With r2SCAN+rVV10, we obtain for the 119Sn Mössbauer resonance in SnScCuTe₃ in Pnma, #62 an isomeric shift of Sn referred to CaSnO₃ or SnO₂ of 3.69 mm/s, an electric quadrupole splitting at the tin nucleus of -0.28 mm/s, an electric field gradient Vzz at Sn of 3.36 ×10²¹ V/m² and a (Vxx − Vyy)/Vzz at the Sn site of 0.27.